First-principles data

compound & system & theory & remark & WF [eV] \\
\hline
Fe & (001) film, approx. thickness 8 Å, Ni instead of the outermost Fe & PBE & doubtful: the cells may be in different spin or electronic states, so their differences needn't come from the stated change & 4.59 \\